Computed values

Compound, System, Theory, Remark, "Reactive chemisorption energy, gas-phase reference (negative = exothermic) [eV]"
adsorbed ClF₃ on clean MgO(100), "coverage 0.71 per nm², reacted: split into F2Cl (on Mg) and F (on Mg), 1 Cl-F bond opened", RPBE-D3//r²SCAN+rVV10, not checked against measurements; other products may be lower, -1.62
HCl on clean Ru(101̄0), "coverage 1.09 per nm², reacted: split into Cl (on Ru) and H (on Ru), 1 Cl-H bond opened", r²SCAN+rVV10, this method missed its lab check, -2.57
HBr adsorbed on bare monoclinic HfO2(-111), "coverage 0.76 per nm², reacted: split into Br (on Hf) and H (on O), 1 Br-H bond opened", rev-vdW-DF2//r²SCAN+rVV10, not checked against measurements; other products may be lower, -1.97
SiCl₄ on clean anatase TiO₂(001), "coverage 0.78 per nm², reacted: split into SiCl3 (on O and Ti) and Cl (on Ti), 1 Si-Cl bond opened", RPBE-D3//r²SCAN+rVV10, not checked against measurements; the real surface's reconstruction is left out; other products may be lower, -2.24
PCl3 adsorbed on amorphous Al2O3 with 7.2 OH per nm², "coverage 0.90 per nm², reacted: split into PCl2 (on O) and HCl (with H from the surface, unbound), 1 P-Cl bond opened", HSE06-D3//r²SCAN+rVV10, "not checked against measurements; one small patch, and a learned potential made the glass; the surface is metastable, as it has a lower form; other products may be lower", -1.65
"HCOOH on dried a-SiO₂, free OH density 1.4 × 10¹⁴ cm⁻², with strained, exposed Si", "coverage 0.69 per nm², reacted: split into CHO2 (on Si) and H (on O), 1 O-H bond opened", ωB97M-V//r²SCAN+rVV10, "the same calculation in r2SCAN+rVV10 missed its lab check; one small patch, and a learned potential made the glass; the surface is metastable, as it has a lower form; other products may be lower", -2.79
adsorbed Si₂H₆ on clean AlN(101̄0), "coverage 1.08 per nm², reacted: split into Si2H4 (on N) and 2 × H (on Al), 2 Si-H bonds opened", r²SCAN+rVV10, not checked against measurements; other products may be lower, -4.42
"MoO₂Cl₂ adsorbed on Si₀.₅Ge₀.₅(100) with OH on the Si and H on the Ge of each dimer, on alternate sides of the row", "coverage 0.82 per nm², reacted: split into MoOCl2 (on Ge and H) and O (on Ge and Si), 1 Mo-O bond opened", HSE06-D3//r²SCAN+rVV10, not checked against measurements; one random arrangement of the alloy; other products may be lower, -1.60
"AlMe2(OiPr) adsorbed on fluorinated wurtzite ZnO(10-10), with 11.9 F per nm²", "coverage 0.75 per nm², reacted: split into AlC3H7OF (with F from the surface, on F, O and Zn) and C2H6 (unbound), 2 Al-C bonds opened and 1 C-C bond formed", r²SCAN+rVV10, "not checked against measurements; electrons probably enter the slab's conduction band, so it's sensitive to the cell and method; counts from the monomer, though the vapour can be largely dimers; the surface is metastable, as it has a lower form; other products may be lower", -3.17
H₂O on clean β-Si₃N₄(0001), "coverage 0.67 per nm², reacted: split into OH (on Si) and H (on N), 1 O-H bond opened", ωB97M-V//r²SCAN+rVV10, "not checked against measurements; the surface is metastable, as it has a lower form; other products may be lower", -4.12
MeSH adsorbed on bare W(110), "coverage 0.88 per nm², reacted: split into CH3S (on W) and H (on W), 1 S-H bond opened", r²SCAN+rVV10, this method missed its lab check; other products may be lower, -3.60
Mo(NtBu)2(NMe2)2 adsorbed on bare Mo(110), "coverage 0.65 per nm², reacted: split into MoC10H24N3 (on Mo) and C2H6N (on Mo), 1 Mo-N bond opened", vdW-DF2, the same calculation in r2SCAN+rVV10 missed its lab check; other products may be lower, -3.43
adsorbed MoO₂Cl₂ on clean GaN(101̄0), "coverage 1.01 per nm², reacted: split into MoO2Cl (on Ga and N) and Cl (on Ga), 1 Mo-Cl bond opened", ωB97M-V//r²SCAN+rVV10, not checked against measurements; other products may be lower, -3.61
"ZnEt2 adsorbed on fluorinated β-Ga2O3(010), with 2.9 terminal F and 8.7 bridging F per nm²", "coverage 0.73 per nm², reacted: split into ZnC2H5 (on F) and C2H5 (on Ga), 1 Zn-C bond opened", rev-vdW-DF2//r²SCAN+rVV10, "not checked against measurements; the surface is metastable, as it has a lower form; other products may be lower", -2.26
H₂O(ads) on bare monoclinic-phase ZrO₂(1̄11), "coverage 0.75 per nm², reacted: split into OH (on Zr) and H (on O), 1 O-H bond opened", rev-vdW-DF2//r²SCAN+rVV10, other products may be lower, -1.33
AlHMe2 adsorbed on bare Co(0001), "coverage 1.19 per nm², reacted: split into AlCH3 (on Co), H (on Co) and CH3 (on Co), 1 Al-H and 1 Al-C bonds opened", r²SCAN+rVV10, "this method missed its lab check; counts from the monomer, though the vapour can be largely dimers", -3.01
"pyridine adsorbed on Si(100)-(2×1), with one F on each dimer atom", "coverage 0.85 per nm², reacted: its N on 1 Si, 1 of its C on 1 Si, inserted into a surface bond, and in the surface 1 Si-Si bond opened", RPBE-D3//r²SCAN+rVV10, not checked against measurements; other products may be lower, -0.25
"O₂ on the TiN(111) surface passivated by 1 ML of oxygen in the next nitrogen lattice sites, a third of it O-H groups and the rest bare O", "coverage 1.08 per nm², reacted: O2H (with H from the surface, on Ti)", RPBE, not checked against measurements; an idealized termination; other products may be lower, -2.33
SiMe3F adsorbed on bare C54-TiSi2(001), "coverage 0.64 per nm², reacted: split into SiC3H9 (on Si and Ti) and F (on Ti), 1 Si-F bond opened", rev-vdW-DF2, "not checked against measurements; the thin slab distorts; the surface is metastable, as it has a lower form; other products may be lower", -1.32
"acetylacetone (enol) adsorbed on fluorinated bixbyite In2O3(111), with 3.4 bridging F per nm²", "coverage 0.56 per nm², reacted: split into C5H7O2 (on In) and H (on O), 1 O-H bond opened", ωB97M-V//r²SCAN+rVV10, not checked against measurements; other products may be lower, -2.00
AlMe2(OiPr) adsorbed on bare Ti(0001), "coverage 0.84 per nm², reacted: split into AlC2H5 (on Ti), H (on Ti) and C3H7O (on Ti), 1 Al-O and 1 C-H bonds opened", vdW-DF2, "the same calculation in r2SCAN+rVV10 missed its lab check; counts from the monomer, though the vapour can be largely dimers; other products may be lower", -3.87
EtOH adsorbed on bare bixbyite Y2O3(111), "coverage 0.52 per nm², reacted: split into C2H5O (on Y) and H (on O), 1 O-H bond opened", r²SCAN+rVV10, other products may be lower, -2.58
"SiMeCl3 adsorbed on bare CoSi2(111), ending in a Si-Co-Si trilayer", "coverage 0.91 per nm², reacted: split into SiCH3Cl2 (on Co and Si) and Cl (on Co and Si), 1 Si-Cl bond opened", vdW-DF2, not checked against measurements; other products may be lower, -0.53
GaMe2Cl adsorbed on bare Cu(111), "coverage 1.14 per nm², reacted: split into GaC2H6 (on Cu) and Cl (on Cu), 1 Ga-Cl bond opened", r²SCAN+rVV10, "this method missed its lab check; counts from the monomer, though the vapour can be largely dimers", -1.57
AlMe2Cl adsorbed on bare Rh(111), "coverage 1.01 per nm², reacted: split into AlCH3Cl (on Rh) and CH3 (on Rh), 1 Al-C bond opened", rev-vdW-DF2, "the same calculation in r2SCAN+rVV10 missed its lab check; counts from the monomer, though the vapour can be largely dimers; other products may be lower", -2.17
adsorbed GaCl₃ on clean RuAl(110), "coverage 1.00 per nm², reacted: split into GaCl (on Ru) and 2 × Cl (on Al and Ru), 2 Ga-Cl bonds opened", vdW-DF2, "the same calculation in r2SCAN+rVV10 missed its lab check; counts from the monomer, though the vapour can be largely dimers", -2.61
"SiH2(NEt2)2 adsorbed on hydroxylated rutile SnO2(110), with 4.7 terminal OH and 4.7 bridging OH per nm²", "coverage 0.58 per nm², reacted: SiC8H23N2 (with H from the surface, on O)", HSE06-D3//r²SCAN+rVV10, not checked against measurements; depends on the slab's thickness; other products may be lower, -1.27
GeH₄ on clean Ge(100)-p(2×2) with buckled dimers, "coverage 0.78 per nm², reacted: split into GeH3 (on Ge) and H (on Ge), 1 Ge-H bond opened", HSE06-D3//r²SCAN+rVV10, the same calculation in r2SCAN+rVV10 missed its lab check; other products may be lower, -1.40
HfCp2Me2 adsorbed on bare Cu2O(111), "coverage 0.81 per nm², reacted: split into HfC11H13 (on Cu and O) and CH3 (on Cu), 1 Hf-C bond opened", r²SCAN+rVV10, "not checked against measurements; the surface is metastable, as it has a lower form; other products may be lower", -2.98